Computed values

| compound | space group | theory | DOS within ~0.2 eV of EF [states/eV per atom] | average Fermi velocity [10⁵ m/s] | elastic stiffness coefficient c11 [GPa] | elastic stiffness coefficient c12 [GPa] | elastic stiffness coefficient c44 [GPa] |
|---|---|---|---|---|---|---|---|
| YGaPb | F-43m | LDA | 0.700 | 5.325 | 67.09 | 47.69 | -14.25 |